Calculations on the (010) surface of LaY5As6 in C2/m (6.2 Å film) with r2SCAN yield a nearest-neighbor distance averaged over all atoms of 2.892 Å, a distance between the top and bottom atomic planes of the slab of 4.360 Å and a shortest interatomic distance of 2.830 Å.
Calculations on the (010) surface of Hf3TaNb2C6 in C2/m (9.6 Å film) with r2SCAN yield a nearest-neighbor distance averaged over all atoms of 2.173 Å, a distance between the top and bottom atomic planes of the slab of 7.928 Å and a shortest interatomic distance of 2.091 Å.
Calculations on a tetragonal strontium palladium nickel antimonide SrPdNiSb2(100) slab in P4/nmm (9.0 Å film) with r2SCAN yield a nearest-neighbor distance averaged over all atoms of 2.659 Å, a distance between the top and bottom atomic planes of the slab of 7.236 Å and a shortest interatomic distance of 2.457 Å.
Calculations on an orthorhombic Y-In-Ga compound Y6In5Ga(100) slab in Cmmm (7.8 Å film) with r2SCAN yield a nearest-neighbor distance averaged over all atoms of 3.164 Å, a distance between the top and bottom atomic planes of the slab of 5.951 Å and a shortest interatomic distance of 3.102 Å.